Calculated properties

formula; space group; functional; density [g/cm³]; cohesive energy [eV/atom]
Y3SbO7; Cmcm; r²SCAN; 5.72; 6.41